DFT results

## NaNi3C in P6/mmm
DFT-PBE results
volume: 11.4 A^3/atom

## LaAgO2 in P-6m2, -3% biaxial strain in the (0001) plane
DFT-PBEsol results
volume: 17.0 A^3/atom